Simulation summary

SrYZn₂ (space group Fm3̄m) was studied in PET-OMat-S (machine-learned potential), where its longitudinal sound speed in the polycrystalline material equals 3.910 km s⁻¹, its shear sound speed (polycrystalline) equals 2.247 km s⁻¹ and its θD from the mean sound velocity equals 251.5 K.
Within MACE-MPA-0+D3(BJ) (machine-learned potential), Ba₂GaO₆Sb (space group Fm3̄m) is found to have a longitudinal sound speed in the polycrystalline material of 5.989 km s⁻¹, a shear sound speed (polycrystalline) of 3.393 km s⁻¹ and a θD from the mean sound velocity of 473.3 K.
VZn (space group P21/m) was studied in PBEsol, where its longitudinal sound speed in the polycrystalline material equals 5.799 km s⁻¹, its shear sound speed (polycrystalline) equals 3.066 km s⁻¹ and its θD from the mean sound velocity equals 432.6 K.
antiperovskite BiCa₃N (space group Pm3̄m) was studied in r2SCAN, where its longitudinal sound speed in the polycrystalline material equals 5.129 km s⁻¹, its shear sound speed (polycrystalline) equals 3.254 km s⁻¹ and its θD from the mean sound velocity equals 372.2 K.
AgAl₃CuIr (space group P2/m) was studied in PBEsol, where its longitudinal sound speed in the polycrystalline material equals 5.215 km s⁻¹, its shear sound speed (polycrystalline) equals 2.803 km s⁻¹ and its θD from the mean sound velocity equals 364.1 K.
Within PBEsol, NiCuAg3 (space group Cm) is found to have a longitudinal sound speed in the polycrystalline material of 4.289 km s⁻¹, a shear sound speed (polycrystalline) of 1.843 km s⁻¹ and a θD from the mean sound velocity of 255.2 K.
Within PET-OMAD-S (machine-learned potential), GaInLaY (space group F4̄3m) is found to have a longitudinal sound speed in the polycrystalline material of 3.470 km s⁻¹, a shear sound speed (polycrystalline) of 1.548 km s⁻¹ and a θD from the mean sound velocity of 176.3 K.
C₃Ge₂Si₄Sn₃ (space group Cm) was studied in PBEsol, where its longitudinal sound speed in the polycrystalline material equals 6.129 km s⁻¹, its shear sound speed (polycrystalline) equals 3.601 km s⁻¹ and its θD from the mean sound velocity equals 450.5 K.
Within HISS, AgGa₂LiSe₄ (space group I4̄) is found to have a longitudinal sound speed in the polycrystalline material of 3.957 km s⁻¹, a shear sound speed (polycrystalline) of 2.067 km s⁻¹ and a θD from the mean sound velocity of 239.0 K.
Al₂As₂Ga₃P₃ (space group Imm2) was studied in PBEsol, where its longitudinal sound speed in the polycrystalline material equals 5.969 km s⁻¹, its shear sound speed (polycrystalline) equals 3.419 km s⁻¹ and its θD from the mean sound velocity equals 408.6 K.
Within LDA, HLi (space group Fm3̄m) is found to have a longitudinal sound speed in the polycrystalline material of 10.98 km s⁻¹, a shear sound speed (polycrystalline) of 7.457 km s⁻¹ and a θD from the mean sound velocity of 1238 K. In the lab, it shows a longitudinal speed of sound of 10.15 km/s (polycrystal, 298 K, 7Li isotope, Voigt average of single-crystal constants, ultrasound), a transverse speed of sound of 6.7 km/s (polycrystal, 298 K, 7Li isotope, shock waves) and a Debye temperature of 1190 K (calorimetric, 7LiH, low-temperature value).
Within PET-MAD-S 1.6+D3(BJ) (machine-learned potential), Ga₄InP₂Sb₃ (space group Imm2) is found to have a longitudinal sound speed in the polycrystalline material of 4.421 km s⁻¹, a shear sound speed (polycrystalline) of 2.525 km s⁻¹ and a θD from the mean sound velocity of 282.6 K.
Within PBEsol, S₃Sc₂SeY₂ (space group Pm) is found to have a longitudinal sound speed in the polycrystalline material of 6.116 km s⁻¹, a shear sound speed (polycrystalline) of 3.520 km s⁻¹ and a θD from the mean sound velocity of 431.7 K.
Within BEEF-vdW, AlInSSe₂ (space group Cc) is found to have a longitudinal sound speed in the polycrystalline material of 3.291 km s⁻¹, a shear sound speed (polycrystalline) of 1.969 km s⁻¹ and a θD from the mean sound velocity of 213.2 K.
Pd9Ag2Au (space group P-3m1) was studied in PBEsol, where its longitudinal sound speed in the polycrystalline material equals 4.543 km s⁻¹, its shear sound speed (polycrystalline) equals 2.094 km s⁻¹ and its θD from the mean sound velocity equals 284.6 K.
Within PBEsol, Mn₅Os (space group Cmmm) (remark: doubtful) is found to have a longitudinal sound speed in the polycrystalline material of 5.588 km s⁻¹, a shear sound speed (polycrystalline) of 3.397 km s⁻¹ and a θD from the mean sound velocity of 497.7 K.